Computed values

rhodium iridium oxide (RhIrO4) in Cmmm by r²SCAN -> ρ_calc 9.47 g/cc, formation energy ΔEcp relative to the most competing phases -8 meV atom⁻¹, cohesive energy (E_coh) 4.97 eV per atom
copper vanadium fluoride (CuVF8) in P2/c by r2SCAN+U -> theoretical direct gap Eg^dir 2.06 eV
YNi4Si in P6/mmm by r²SCAN -> magnetic moment per atom 0.00 μB per atom
protactinium boride (PaB4) in P4/mbm by PBE -> ρ_calc 9.02 g/cc, formation energy ΔEcp relative to the most competing phases -153 meV atom⁻¹, cohesive energy (E_coh) 7.02 eV per atom, density of states at the Fermi level 0.52 per eV per atom